Simulation summary

Q: What does r²SCAN give for CaIr2Ge2 (space group I4/mmm, no. 139)?
A: The 300 K resistivity of 8-nm-wide square nanowires calculated with the r²SCAN functional is 25.2 micro-ohm cm.

Task: estimate the r2SCAN with independent particles and G0W0's gap, at long wavelengths result for ZnSc2Se4 (space group Pnma) (gap: G0W0, wavelength: 589, thickness: 500).
Answer: static refractive index in the independent-particle approximation 2.63 and long-wavelength birefringence in the independent-particle approximation 0.003